Calculated properties

* YB2C [P4_2/mbc, #135]: r2SCAN+rVV10 energy of formation -0.63 eV/atom
* ordered Sr0.5Ca0.5TiO3 [Pbcm, #57]: r2SCAN+rVV10 energy of formation -3.51 eV/atom
* L10 CoNi [P4/mmm]: r2SCAN energy of formation -0.01 eV/atom
* SrSiF6 (strontium hexafluorosilicate) [R-3, #148]: r2SCAN energy of formation -3.78 eV/atom
* Tc2Al2Ge [P-3m1]: r2SCAN energy of formation -0.14 eV/atom
* CdIn2Sn2 [P-3m1, #164]: r2SCAN+rVV10 energy of formation 0.09 eV/atom
* ordered Na0.5Li2.5Sn [R3m, #160]: r2SCAN energy of formation -0.35 eV/atom
* Na3BaTl2 [P6/mmm, #191]: PBEsol energy of formation -0.17 eV/atom